Within r2SCAN, a vacancy of Hf in monoclinic HfO2 in P21/c (net spin 1 μB at charge -3 and 0 μB at charge -4) (remark: one charge is never the lowest (negative U); such energies were too low in their lab check) is found to have a vertical photoluminescence energy for electron capture at charge -3 of 1.95 eV.

The point defect Fe_Si in β-Si₃N₄ (total spin moment of 4 μB in the 0 charge state and 5 μB in the -1 charge state) was studied in HISS (remark: the spin is unsure; may be a broken-symmetry spin state; such values missed their lab check), where its vertical photoluminescence energy for electron capture at charge 0 equals 4.59 eV, its vertical optical transition energy for electron ionization at q = -1 equals 6.29 eV, its vertical photoluminescence energy for hole capture at charge -1 equals 0.34 eV and its vertical hole photoionization energy of the defect in charge state 0 equals 2.04 eV.

Within r2SCAN, the point defect Pt_Si in zinc-blende SiGe (ordered alloy, total magnetic moment 2 μB for q = 0 and 1 μB for q = -1) (remark: the same atoms are lower as another defect; the spin is unsure; a lower electronic state was found; such energies were too low in their lab check) is found to have a vertical photoluminescence energy for electron capture at charge 0 of 0.17 eV, a vertical optical transition energy for electron ionization at q = -1 of 0.39 eV, a vertical photoluminescence energy for hole capture at charge -1 of 0.39 eV and a vertical hole photoionization energy of the defect in charge state 0 of 0.60 eV.

The Fᵢ–Hᵢ center in alpha-quartz SiO₂ in P3₂21 (spin-polarized, total moment 1 μB at charge state +1 and 0 μB at charge state 0, not the lowest-energy structure but a metastable one at charge state 0) was studied in r2SCAN (remark: one charge would lose its carrier to a band; such energies were too low in their lab check), where its vertical photoluminescence energy for electron capture at charge +1 equals 5.06 eV and its vertical hole photoionization energy of the defect in charge state +1 equals 1.55 eV.

Within HISS, As on O's site in beta-Ga2O3 in C2/m (on the O site with 3 Ga neighbours at a mean 1.91 Å, net spin 0 μB at charge +3 and 1 μB at charge +2, in a metastable form at charge +3) (remark: it has rearranged away from the named sites; one charge is never the lowest (negative U); the host also self-traps holes; such values missed their lab check) is found to have a vertical photoluminescence energy for hole capture at charge +2 of 0.96 eV and a vertical hole photoionization energy of the defect in charge state +3 of 5.24 eV.

The point defect Se_O in sapphire (Al₂O₃) (total spin moment of 0 μB in the +4 charge state and 1 μB in the +3 charge state) was studied in DD-r²SCAN (remark: it has rearranged away from the named sites; one charge is never the lowest (negative U); an unsure charge correction; such values missed their lab check), where its vertical photoluminescence energy for electron capture at charge +4 equals 3.74 eV, its vertical optical transition energy for electron ionization at q = +3 equals 8.19 eV, its vertical photoluminescence energy for hole capture at charge +3 equals 1.96 eV and its vertical hole photoionization energy of the defect in charge state +4 equals 6.41 eV.

The Sc_Ga–V_Ga center in wurtzite GaN in P6₃mc (total spin moment of 2 μB in the +1 charge state and 3 μB in the 0 charge state) was studied in r2SCAN (remark: may be a broken-symmetry spin state; the spin is unsure; the pair isn't bound at some charges; one charge would lose its carrier to a band; such energies were too low in their lab check), where its vertical photoluminescence energy for electron capture at charge +1 equals 2.12 eV and its vertical hole photoionization energy of the defect in charge state +1 equals 0.24 eV.

Within r2SCAN, Te on Si's site in diamond cubic Si in Fd-3m (net spin 0 μB at charge +2 and 1 μB at charge +1) (remark: such energies were too low in their lab check) is found to have a vertical photoluminescence energy for electron capture at charge +2 of 0.36 eV, a vertical optical transition energy for electron ionization at q = +1 of 0.41 eV, a vertical photoluminescence energy for hole capture at charge +1 of 0.37 eV and a vertical hole photoionization energy of the defect in charge state +2 of 0.42 eV.

The V_Ge–Hᵢ center in diamond-cubic Ge in Fd3̄m (total spin moment of 0 μB in the -1 charge state and 1 μB in the -2 charge state) was studied in HISS (remark: the spin is unsure; such values missed their lab check), where its vertical photoluminescence energy for electron capture at charge -1 equals 0.42 eV, its vertical optical transition energy for electron ionization at q = -2 equals 0.61 eV, its vertical photoluminescence energy for hole capture at charge -2 equals 0.45 eV and its vertical hole photoionization energy of the defect in charge state -1 equals 0.64 eV.

The point defect Te_O in monoclinic ZrO₂ (O site type: 4 × Zr at mean 2.21 Å, spin polarization 1 μB at q = +5 and 0 μB at q = +4, metastable minimum used for q = +5) was studied in HISS (remark: it has rearranged away from the named sites; one charge is never the lowest (negative U); an unsure charge correction; such values missed their lab check), where its vertical photoluminescence energy for electron capture at charge +5 equals 3.67 eV and its vertical optical transition energy for electron ionization at q = +4 equals 5.87 eV.

Within HSE06, the point defect W_Ga in zinc-blende GaP (total spin moment of 1 μB in the 0 charge state and 0 μB in the -1 charge state) (remark: such energies were too low in their lab check) is found to have a vertical photoluminescence energy for electron capture at charge 0 of 0.63 eV, a vertical optical transition energy for electron ionization at q = -1 of 0.80 eV, a vertical photoluminescence energy for hole capture at charge -1 of 1.46 eV and a vertical hole photoionization energy of the defect in charge state 0 of 1.62 eV.

A vacancy of O in cubic Y2O3 in Ia-3 (net spin 1 μB at charge +1 and 0 μB at charge 0) was studied in HSE06 (remark: such energies were too low in their lab check), where its vertical photoluminescence energy for electron capture at charge +1 equals 0.72 eV and its vertical optical transition energy for electron ionization at q = 0 equals 2.26 eV.

The point defect Ag_Zn in wurtzite ZnO in P6₃mc (total spin moment of 2 μB in the +1 charge state and 1 μB in the 0 charge state) was studied in HISS (remark: such values missed their lab check), where its vertical photoluminescence energy for electron capture at charge +1 equals 2.26 eV and its vertical hole photoionization energy of the defect in charge state +1 equals 1.20 eV.

Within r2SCAN, the point defect V_Al in wurtzite AlN in P6₃mc (total spin moment of 2 μB in the -1 charge state and 1 μB in the -2 charge state) (remark: such energies were too low in their lab check) is found to have a vertical photoluminescence energy for electron capture at charge -1 of 2.49 eV, a vertical optical transition energy for electron ionization at q = -2 of 3.46 eV, a vertical photoluminescence energy for hole capture at charge -2 of 1.44 eV and a vertical hole photoionization energy of the defect in charge state -1 of 2.42 eV.

Within HSE06, the point defect Au_In in cubic InP in F4̄3m (total spin moment of 3 μB in the +1 charge state and 2 μB in the 0 charge state) (remark: the spin is unsure; such energies were too low in their lab check) is found to have a vertical photoluminescence energy for electron capture at charge +1 of 1.15 eV and a vertical hole photoionization energy of the defect in charge state +1 of 0.20 eV.

The point defect Be_C in diamond (C) (total spin moment of 3 μB in the +1 charge state and 2 μB in the 0 charge state) was studied in HSE06 (remark: the spin is unsure; such energies were too low in their lab check), where its vertical photoluminescence energy for electron capture at charge +1 equals 4.91 eV and its vertical hole photoionization energy of the defect in charge state +1 equals 0.38 eV.

The point defect Pt_Si in 4H-SiC (Si_h site, net magnetic moment 2 μB when the charge is 0 and 3 μB when it is -1) was studied in r2SCAN (remark: the spin is unsure; such energies were too low in their lab check), where its vertical photoluminescence energy for electron capture at charge 0 equals 0.94 eV, its vertical optical transition energy for electron ionization at q = -1 equals 1.48 eV, its vertical photoluminescence energy for hole capture at charge -1 equals 1.13 eV and its vertical hole photoionization energy of the defect in charge state 0 equals 1.67 eV.

The point defect Re_Ga in ZnGaInO₄ in P2/m (no cation disorder, net spin moment per supercell 1 μB in charge state +3 and 2 μB in charge state +2) was studied in DD-r²SCAN (remark: such values missed their lab check), where its vertical photoluminescence energy for electron capture at charge +3 equals 1.47 eV, its vertical optical transition energy for electron ionization at q = +2 equals 3.58 eV, its vertical photoluminescence energy for hole capture at charge +2 equals 0.50 eV and its vertical hole photoionization energy of the defect in charge state +3 equals 2.61 eV.